Calculated properties

[r²SCAN] (010) orthorhombic CoNiSi₂ surface (space group Pmc2₁), film thickness 23.0 Å: surface energy σ = 3.26 J/m²
[PET-OMat-S (machine-learned potential)] (112̄0) rhombohedral Ti₂CN surface (space group R3̄m), film thickness 6.1 Å: surface energy σ = 2.99 J/m²
[MACE-MPA-0 (machine-learned potential)] (100) orthorhombic ZnSiN₂ surface (space group Pna2₁), film thickness 10.5 Å: surface energy σ = 1.88 J/m²
[PBEsol] YSc4N5 (space group I4/mmm), (110) surface, 6.9 Å film: surface energy σ = 1.19 J/m²
[PET-OMat-S (machine-learned potential)] (112̄0) anti-NiAs-type NbN surface, film thickness 4.5 Å: surface energy σ = 2.21 J/m²
[PET-OMat-S (machine-learned potential)] (110) Heusler LuCu₂In surface (space group Fm3̄m), film thickness 9.1 Å: surface energy σ = 1.16 J/m²
[PET-OMAD-S (machine-learned potential)] (111) fcc Pt surface, film thickness 11.4 Å: surface energy σ = 1.59 J/m² [expt.: Pt (Fm-3m): mean surface energy 2.28 J/m² (solid at melting point)]
[PBE] (112̄0) trigonal CdZnSe₂ surface (space group P3m1), film thickness 8.3 Å (remark: doubtful: it includes the strain energy of another functional's geometry): surface energy σ = 0.20 J/m²
[MACE-MPA-0 (machine-learned potential)] (100) monoclinic ZrTiO₄ surface (space group P2₁), film thickness 14.5 Å: surface energy σ = 1.01 J/m²
[r²SCAN] (100) orthorhombic Si₅CGe₄ surface (space group Imm2), film thickness 5.6 Å (remark: doubtful: it includes the strain energy of another functional's geometry): surface energy σ = 1.16 J/m²
[PBEsol] (112̄0) rhombohedral Si₂CGe surface (space group R3m), film thickness 8.5 Å: surface energy σ = 0.55 J/m²
[PBEsol] (101̄0) trigonal AuCuSn₂ surface (space group P3̄m1), film thickness 11.2 Å (remark: doubtful: it includes the strain energy of another functional's geometry): surface energy σ = 0.90 J/m²